Simulation summary

Compound, Space group, System, Theory, Remark, Result
Nd2AuP2O (2 0 -1) surface, "C2/m, #12", "Nd-terminated, with P beneath", r2SCAN, -, WF 4.39 eV
K2LiInAs2 (potassium lithium indium arsenide), "Cmce, #64", vanadium substituting for lithium, r2SCAN+rVV10 with HSE06 band edges, -, zero-phonon line for electron capture in charge state +2 0.95 eV; reorganisation energy λ for electron capture by a centre of charge +2 0.25 eV; avg. phonon energy (e⁻ capture at q = +2) 20 meV; lower bound to the Huang-Rhys S factor for electron capture at a centre in charge state +2 12.4; classical nonradiative multiphonon (NMP) barrier for electron capture in charge state +2 0.50 eV; peak photon energy emitted if electron capture by the +2 charge state is radiative 0.70 eV
Mo(Se1−xTex)2 (x = 0.6335), "P63/mmc, #194", disordered solid solution, r2SCAN+rVV10, -, average first-neighbour Mo–Se interatomic distance 2.54 angstrom; average first-neighbour Mo–Te interatomic distance 2.72 angstrom
Sr-Pt-Al compound Sr2PtAl, "R3m, #160", -, r2SCAN+rVV10, -, formation energy per atom -0.67 eV/atom
La2O3, -, "F migration by the interstitial mechanism, hexagonal, charge -1", r2SCAN, this method missed its lab check, E_m in the (0 0 1) plane 1.23 eV
ZrW2, Fd-3m, "(110) surface, ending in half a plane of W over ZrW", r2SCAN, -, WF 3.91 eV
Ag3AuSe2, I4132, "Ag vacancy, in the growth that favours it most", r2SCAN with HSE06 band edges, -, defect formation energy at mid-gap 0.19 eV
2H-AlN, -, sulfur substituting for nitrogen complexed with the nitrogen self-interstitial, HSE06, the host may rearrange around S_N–N_i(+2), (+/2+) charge transition level above the VBM 1.37 eV; (+/2+) charge transition level below the CBM 4.22 eV
Cu3PSe2S2 (0 1 0) surface, "Pmn21, #31", "Cu2S2-terminated, with CuPSe beneath, from the bulk band edges", r2SCAN, -, electron affinity (EA) 4.13 eV
Ga5P3Se3, "Pmm2, #25", phosphorus self-interstitial, r2SCAN with HSE06 band edges, further charges may be stable, (-/+) charge transition level above the VBM 0.79 eV; (-/+) charge transition level below the CBM 0.80 eV
Y3MoO7 (yttrium molybdenum oxide), "C2221, #20", "(0 0 1) facet, terminated by 2 O, with YMo beneath, from the bulk band edges", HSE06, -, electron affinity (EA) 3.69 eV
NbRhGe (niobium rhodium germanide), "F-43m, #216", -, r2SCAN with HSE06 band edges, -, p-type pinning energy E_pin(p) − E_VBM 0.10 eV; n-type doping limit below the CBM -0.49 eV